First-principles data

Compound & System & Functional & Remark & (+1/0) charge transition level above the VBM of 4H-SiC [eV] & (0/-1) charge transition level above the VBM of 4H-SiC [eV] \\
\hline
interstitial H near the interface of SiO2 on 4H-SiC(1-100) & 1.7 Å into the amorphous SiO2 from interface 1, bonded to 1 O at charge +1, bonded to 1 O at charge -1 & TASK & one site in one model; its rebonding leaves an atom further out short of a bond; involves a charge that breaks a bond of the interface's own; the H stays a proton, with its electrons on the stack's own atoms; the same calculation in HSE06 missed its lab check & 0.43 & 1.60 \\